Crystal	Space group	System	Theory	Remark	Result
Ge(110) whose top-layer Ge atoms each carry one H	-	etch step Br2(g) → Br (held as an anion, near the surface but with no covalent bond to it) + Br (on the site's own Ge and its neighbour Ge), with the surface's Ge-Ge parted (the first reaction of Br2 near the Ge-Ge back bond of (*Ge)(*GeH)2GeBr), 1.36 nm² supercell	r²SCAN+rVV10	-	Br–Br distance at the saddle point, bond broken by the reaction 2.65 Å; lower bound on ν‡, the imaginary frequency at the saddle point 23 cm⁻¹
4H-SiC	-	vanadium-for-silicon substitution next to a silicon vacancy, hk configuration on Si sites, total magnetic moment 1 μ_B for q = -2 and 0 μ_B for q = -3	HISS	the spin is unsure; a lower electronic state was found; may be a broken-symmetry spin state; such barriers missed their lab check, and real ones can be far lower	classical electron capture barrier at charge -2 from the configuration coordinate diagram 0.24 eV; electron capture barrier from Marcus theory (initial charge state -2) 0.24 eV
splitting of adsorbed SiH₂I₂ into adsorbed SiH₂I and one iodine adatom on Si-terminated NbSi₂(101̄2) with silicon predeposited at an areal density of 13.7 atoms/nm²	-	supercell area of 1.53 nm²	harmonic transition-state theory on RPBE//rev-vdW-DF2	the layer has a lower arrangement that the search missed; the reactant is unbound in this method, so this means little	200 °C forward rate constant, log10(k/s⁻¹) 7.9; 300 °C forward rate constant, log10(k/s⁻¹) 8.7; 400 °C forward rate constant, log10(k/s⁻¹) 9.2
S_ad on the (110) face of W	-	S areal density 1.8 nm⁻², minimum-energy site	rev-vdW-DF2	-	height of S relative to the top atomic plane of the clean surface 1.75 Å; d_min(S–W) 2.43 Å; Bader effective charge of S -0.81 e
SiH₄* dissociating to SiH₃* + H* on Rh(111) at 2.5 Me-amd/nm²	-	1.57 nm² cell, Me-amd: N,N'-dimethylacetamidinate	harmonic transition-state theory on optB88-vdW//rev-vdW-DF2	the same calculation in rev-vdW-DF2 missed its lab check on clean surfaces' barriers; the path may rise further; only an estimate, as no saddle converged	log₁₀ of the reaction probability per gas-surface collision at 300 °C, without blocking by the layer -1.1
Cu substituting for Al at the coincidence interface of RuAl(110) with Ta-terminated WC-type TaN(0001)	-	solute on the most compressed Al site, one per 1.51 nm², 6:10 cell match, 24.7° rotation, TaN strain 1.6% and -0.5%	r2SCAN	not checked against measurements; an idealized interface, with no sites tried inside the TaN	E_seg relative to a substitutional site in bulk RuAl (negative if bound) -0.14 eV
zinc-blende InP	F-43m	vanadium (V, which isn't a vacancy) on In's site, in its lowest form at each charge	HSE06	-	Ω_rel at q = 0 -9.8 Å³; rate of change of formation energy with (001) in-plane biaxial tensile strain at charge 0 39 meV/%; strain derivative of the defect formation energy under uniaxial tension along [110], charge state 0 19 meV/%
β-Ga₂O₃	-	iron-for-gallium substitution next to a zirconium-for-gallium substitution (FeGa–ZrGa), S = 5/2 center of charge +1 and roughly C1 symmetry, on one Ga site coordinated by 6 O at 2.00 Å on average and another by 6 O at 2.00 Å on average	r²SCAN on HSE06 geometries	-	spin population summed over all Fe atoms 4.19 electrons; spin population summed over all Ga atoms 0.04 electrons; spin population summed over all O atoms 0.76 electrons; spin population summed over all Zr atoms 0.00 electrons
F-43m phase of BAs with Te-for-As substitution at 3.12% of the As positions (doping level 1.1×10²¹ cm⁻³)	-	without spin-orbit coupling, periodic arrangement of neutral dopant atoms, undoped bulk r2SCAN cell dimensions	r2SCAN	not checked against measurements	rms electron–impurity matrix element times supercell volume at momentum transfer 0.66 Å⁻¹, 0.01 eV from the band edge 27 eV Å³
non-crystalline In–Ga–Zn oxide with [In]:[Ga]:[Zn] = 1:3:6	-	Zn atom (bonded to 4 O; 3.60 Å from the defect) at interstitial H (charge -1; as a hydroxyl; nearest metals Zn at 2.3 Å, Zn at 2.5 Å, Ga at 2.6 Å, Ga at 2.6 Å and Zn at 2.7 Å)	LAK on r²SCAN geometries	such values missed their lab check; a learned potential made the glass; it may ionize in a larger cell; metals trap two of the electrons, and in HSE06 such forms are almost never as stable as charge +1	C_Q (e²qQ/h) of ⁶⁷Zn -25.7 MHz
the reaction Ru(C6H6)(chd)* → Ru(cyclo[CCHCHCHCHCH])(chd)* + H* on Al-terminated RuAl(100) precovered with 16.1 H per nm²	-	1.61 nm² cell, chd: 1,3-cyclohexadiene	r²SCAN+rVV10//rev-vdW-DF2	the same calculation in rev-vdW-DF2 missed its lab check on clean surfaces' barriers; the barrier may be too high, as the path starts above the reactants' lowest state; it binds differently on the clean surface	transition-state destabilization relative to the clean surface, both energies referenced to the gas (positive = less stable) -0.23 eV
the reaction SiHCl3* → SiHCl2* + Cl* on Co/Si-terminated CoSi(100) precovered with 20.5 Co per nm²	-	1.17 nm² cell	harmonic transition-state theory on RPBE//rev-vdW-DF2	an adsorbed state may be short-lived; further bonds break past the saddle	lg(k_rev/s⁻¹) at 300 °C, site-normalised, unit coverages -9.3
NiAl(110)-supported W_5 cluster (bare support)	-	no reaction with the surface	r²SCAN+rVV10	this method missed its lab check; rests on an intact structure that is metastable against reacting with the surface	heaped or upright minus flat-lying energy difference -0.44 eV
amorphous In-Ga-Zn oxide (In:Ga:Zn = 5:1:3)	-	O atom (neighbours Zn at 1.97 Å (which has 4 O), In at 2.18 Å (5 O), In at 2.20 Å (6 O), In at 2.25 Å (6 O)), defect-free, quenched sample 5	LAK ΔSCF on r²SCAN geometries	not checked against measurements; a learned potential made the glass	E_B(O 1s) − ⟨E_B(O 1s, defect-free film)⟩ -0.19 eV
SiF4 adsorbed on bare bixbyite Y2O3(111)	-	coverage 0.52 per nm², reacted: split into SiF3 (on O and Y) and F (on Y), 1 Si-F bond opened	rev-vdW-DF2//r²SCAN+rVV10	not checked against measurements; other products may be lower	energy change on reactive adsorption of the gas-phase molecule (negative if exothermic) -2.76 eV
an N dangling bond (backed by three Ga) near the interface of Al2SiO5 on GaN(0001)	-	1.1 Å into the GaN from interface 2, the N face, (000-1), of GaN against Al2SiO5, total charge 0, reaction: N• + H2 → N-H + H	HISS	one path at one site in one model; the dangling bond's spin starts on another atom; not checked against measurements	reaction energy from isolated reactants to isolated products -0.36 eV
Si₂H₆* dissociating to SiH₃SiH₂* + H* on Ir(111) at 2.5 Me-amd/nm²	-	1.61 nm² cell, Me-amd: N,N'-dimethylacetamidinate	rev-vdW-DF2	not checked against measurements; it may split as it lands; a bond is so stretched that an adsorbate may be little more than its pieces	reaction energy for separately adsorbed reactants and products -2.13 eV
clean (101̄0)-oriented AlN surface	-	surface Al atom (bonded to 3 N, and to O of the adsorbate; level with the adsorbate-free surface's top heavy atom; Al-N 1.78 to 1.90 Å, Al-adsorbate O 1.87 Å; one of 2 alike) beside reacted dicobalt hexacarbonyl tert-butylacetylene (rearranged), surface coverage 0.59 nm⁻²	r²SCAN on r²SCAN+rVV10 geometries	other products may be lower	Bader charge on Al in the ground state 2.41 e; q_Bader(Al) with the core hole (hole charge included) 2.72 e; difference between the highest and lowest initial-state Al 2p3/2 shifts of like atoms 0.05 eV
clean Si(100) (p(2×2), buckled dimers)	-	one impact of a neutral 35 eV Ar atom, normal incidence, impact line 1.79 Å from a top Si atom and 0.84 Å from another Si atom 1.4 Å below the top, slab at 0 K	RPBE on r²SCAN geometries	not checked against measurements; not converged with the k-mesh; one trajectory, not a mean	net impact-induced energy change after slab relaxation, counting departed species at rest and taking the unimpacted slab plus free projectile as zero 6.10 eV
aqueous cleavage of the Si-O bond of Si(OH)3-OB(OH)3⁻ (a cluster model of borosilicate glass) by water (helped by NH3)	-	with 3 extra explicit water molecules and 1 M etchant, via an associative route other than the lowest route identified	ωB97M-V/C-PCM//B3LYP-D4	this method missed its lab check	Gibbs free energy barrier at 25 °C (largest rise from the reactants or any preceding minimum) 69.9 kJ mol⁻¹
solid-phase Fe₃(CO)₉S₂	-	molecular crystal, SG P1̄, 2 f.u./primitive cell	rev-vdW-DF2	-	mass density 2.251 g cm⁻³; lowest zone-center optical phonon frequency 28 cm⁻¹
the gas-phase ligand exchange SiH(N(CH3)2)3 + Zn(C2H5)2 → SiH(CH2CH3)(N(CH3)2)2 + Zn(N(CH3)2)(C2H5)	-	-	ωB97X-D3(BJ)	-	ΔS‡(298 K, 1 bar) relative to separated reactants on the singlet surface -227.7 J/(mol K); zero-point energy correction to the activation enthalpy from separated reactants (singlet pathway) 12.0 kJ mol⁻¹
hydroxylated m-HfO₂(1̄11) (2.3 terminal OH and 2.3 μ-OH per nm²)	-	band of the Hf-O stretch of OH bonded to Hf (3 modes per cell), 1.3 nm² surface cell	r²SCAN+rVV10	such values missed their lab check in r2SCAN+rVV10	harmonic wave number of the lowest-energy mode in the band 535 cm⁻¹; ν̃_harm of the band's highest-wavenumber component 542 cm⁻¹
hexagonal La₂O₃	-	copper-for-lanthanum substitution (CuLa), overall spin moment 0 μB when the defect charge is 0, 1 μB when it is -1	HSE06	it has rearranged away from the named sites; such energies were too low in their lab check	vertical transition energy for radiative electron capture, initial charge state 0 2.45 eV; vertical photoionization energy for electron emission from charge state -1 4.94 eV